Crystal & Space group & System & Method & Remark & Result \\
\hline
CuB₂O₄ & C2/c & - & HSE06 & not the ground state & lowest zone-centre optic mode frequency (negative when imaginary) 139.1 1/cm \\
Na₂LaBiTeS₃ & Pm & +1% strain along the [001] axis, no transverse cell relaxation & r²SCAN & - & lowest zone-centre optic mode frequency (negative when imaginary) 49.42 1/cm; mean high-frequency relative permittivity 6.691; n_avg (long-wavelength limit, mean over directions) 2.587 \\
Zn₂As₃Br & C2/c & - & PET-MAD-S 1.6+D3(BJ) (machine-learned potential) & - & lowest zone-centre optic mode frequency (negative when imaginary) 52.89 1/cm; mean phonon thermal conductivity κ_ph at a temperature of 300 K 3.782 W m-1 K-1; isotropic average of the lattice thermal conductivity tensor at 300 K in the absence of isotopic disorder 3.808 W m-1 K-1 \\
YLi4Ag & F-43m & - & HSE06 & - & lowest zone-centre optic mode frequency (negative when imaginary) 72.12 1/cm \\
GaSeCl & P2₁/m & - & HSE06+D3 & - & lowest zone-centre optic mode frequency (negative when imaginary) 48.94 1/cm \\
europium germanide (EuGe₂) & I4/mmm & - & PET-OMat-S (machine-learned potential) & - & lowest zone-centre optic mode frequency (negative when imaginary) 97.78 1/cm \\
ordered Mg₀.₂₅Cd₀.₇₅S₀.₅Se₀.₅ & R3m & +2% isotropic strain within the (0001) plane & PBEsol & - & lowest zone-centre optic mode frequency (negative when imaginary) -38.93 1/cm \\
sodium strontium thallium chloride (NaSr₂TlCl₆) & R3 & - & PBEsol & - & lowest zone-centre optic mode frequency (negative when imaginary) 44.01 1/cm; mean high-frequency relative permittivity 2.896; n_avg (long-wavelength limit, mean over directions) 1.702; linear birefringence (e-ray index minus o-ray index) -0.022 \\
Ni₂AuCd intermetallic & P4/mmm & - & r²SCAN & doubtful & lowest zone-centre optic mode frequency (negative when imaginary) 83.77 1/cm \\
Rh₂CuAl intermetallic & P4/mmm & - & PBEsol & - & lowest zone-centre optic mode frequency (negative when imaginary) 96.02 1/cm; phonon-limited in-plane resistivity ρ_ab at 300 K 15.30 μΩ cm; phonon-induced electrical resistivity in the c direction at 300 K 13.03 μΩ cm; total EPC strength λ 0.283; electron mean free path at 300 K 6.761 nm \\
tantalum arsenide (TaAs) & P-62m & - & HSEsol & - & lowest zone-centre optic mode frequency (negative when imaginary) 25.74 1/cm \\
rubidium silver thorium oxide (Rb₂Ag₂ThO₄) & C2/m & - & PBEsol & - & lowest zone-centre optic mode frequency (negative when imaginary) 49.03 1/cm; mean high-frequency relative permittivity 4.445; n_avg (long-wavelength limit, mean over directions) 2.108 \\